Simulation summary

PBEsol ΔSCF on r2SCAN+rVV10 geometries run on SiO2 (amorphous, 4.1 surface OH per nm²), C atom (bonded to 2 H, N and C; C-N 1.50 Å, C-C 1.52 Å) of intact adsorbed Hf(NEtMe)4, coverage 0.69 per nm² (remark: its lab check passed, but had no case like this; one small patch, and a learned potential made the glass; the surface is metastable, as it has a lower form; at best metastable, as a reacted form is lower) finished: E_B(C 1s) (adsorbate-free surface E_vac = 0, calibrated to one experimental line) = 291.42 eV